Calculated properties

Au₃AgIn intermetallic (space group P3m1, no. 156), neutral Au vacancy defect (next to 3 Ag, 6 Au and 2 In), 30-site supercell by PBE => density of states within about 0.4 eV of the Fermi energy 0.282 states/eV per atom